Simulation summary

According to transition-state theory on rev-vdW-DF2//r2SCAN+rVV10, the reaction O-H* + Ru(EtCp)(NC4H4) → O-Ru(EtCp)* + pyrrole (Ru(EtCp)(NC4H4) = (ethylcyclopentadienyl)(pyrrolyl)ruthenium) at a full inhibitor layer of bis(dimethylamino)dimethylsilane (bound by SiMe2(NMe2)2 + H* → SiC4H12N* + C2H7N; 2.1 per nm²), less one molecule per cell, on amorphous SiO2 film surface with an areal OH density of 4.1/nm² (A = 1.45 nm², P = 10 Pa) (remark: not checked against measurements; one patch of a glass that a learned potential made; the reference layer relaxed to a lower form; the slab has a lower form; with estimated vibrations) has an Arrhenius activation energy for desorption of the gaseous product at 250 °C of 0.93 eV and a log10 of the desorption rate constant of the gaseous product in s⁻¹ at 250 °C of 8.7.